Calculated properties

## ordered ZnAs$_{0.25}$P$_{1.75}$ (space group #1)
r²SCAN results
effective mass of electrons: 0.48 m0

## SrAs (space group #187), Pb replacing As (Pb$_{As}$), x_Pb = 6.25%
r²SCAN results
lattice parameter a: 4.879 Å
lattice constant c: 6.148 Å
average nearest-neighbor distance at the doped site: 2.937 Å
atomic volume change ΔΩ/Ω$_{0}$: 1.877 %

## Y$_{5}$PtSe$_{4}$ (space group #139), (100) face, 4.0 Å thick layer
GGA-PBEsol results
work function φ: 3.27 eV

## YNbN2 (space group Pnma)
vdW-DF3-opt2 results
N(E) within ~0.4 eV of E$_{F}$: 0.277 states/eV per atom

## HfVSnS$_{6}$ (space group #8)
N12 results
net magnetic moment μ: 0.11 μB/atom

## AlB2-type HfB2 (space group P6/mmm), Cd substituting for Hf, 1 in 8
DFT-LDA results
N(E) within ~0.4 eV of E$_{F}$: 0.128 states/eV per atom

## ordered BiSbS$_{1.5}$Se$_{1.5}$ (space group #26), 2D sheet, thickness of 2 layers
GGA-PBEsol results
orientationally averaged effective hole mass (harmonic average): 0.518 m0

## Ag4CuAl3 (space group P2/m), (110) surface, 7.4 Å film
HSEsol results
work function φ: 4.60 eV

## Pb$_{3}$TeO$_{4}$I$_{2}$ (space group #38), (010) face, 11.4 Å thick layer
GGA-PBEsol results
calculated lowest direct band-gap energy E$_{dir}$: 1.918 eV

## In3AlAs4 (space group P3m1), (11-20) surface, 8.4 Å film
HISS results
calculated bandgap: 2.18 eV

## Mg$_{5}$La$_{6}$Ag (space group #65), (100) face, 8.2 Å thick layer
r²SCAN results
average nearest-neighbor distance: 3.303 Å
extent of the slab's atomic coordinates along the surface normal: 5.809 Å
minimum interatomic distance: 3.055 Å

## tolbachite (cupric chloride) (space group #12), 2D sheet, 1 layer thick
r2SCAN+D3(BJ) results
ionization potential: 7.10 eV

## SrPd$_{2}$In (space group #166)
HSE12s+SOC results
remark: doubtful
average electron speed at the Fermi level: 8.049 10⁵ m/s

## Ta$_{3}$C$_{2}$ (space group #167), (10-11) face, 9.0 Å thick layer
r²SCAN results
work function φ: 3.63 eV

## Mg$_{2}$Rh$_{3}$Si (space group #65)
optB88-vdW results
remark: doubtful: it includes the strain energy of another functional's geometry
formation energy: -0.45 eV per atom

## SrAl2Te4 (space group I422), neutral Te vacancy, 28-atom cell, from the pure elements
vdW-DF-C09 results
remark: doubtful: it includes the strain energy of another functional's geometry
defect formation enthalpy ΔH$_{f}$: 2.60 eV